GaGeTe, Ge_{Te}^× in a sheet, 24-atom supercell, referenced to the pure elements by SevenNet-0 (machine-learned potential) => formation energy E_f 1.49 eV